## Ac₂ThTe₄ (space group I4̄2d, no. 122)
r²SCAN+rVV10 results
formation energy: -1.6 eV per atom

## MnNi₂P₂ (space group I4/mmm, no. 139)
r²SCAN+rVV10 results
formation energy: -0.5 eV per atom

## LiCrVTe₃ (space group R3c, no. 161)
r²SCAN+rVV10 results
formation energy: -0.7 eV per atom

## Na₃MgAsS (space group P2₁/m, no. 11)
r²SCAN+rVV10 results
formation energy: -1.0 eV per atom

## Hf2VAl3 (space group P63/mmc), no spin
r²SCAN results
formation energy: -0.4 eV per atom

## Ca4FeO5 (space group C2/m)
r²SCAN+U+rVV10 results
formation energy: -2.9 eV per atom

## Ti₄MoAl₅ (space group P4/m, no. 83)
r²SCAN results
formation energy: -0.4 eV per atom

## zirconium monochloride (space group R3̄m, no. 166)
r²SCAN+D4 results
formation energy: -1.6 eV per atom
measured: formation enthalpy -63 kcal/mol, or -1.37 eV/atom (single crystal, 298.15 K)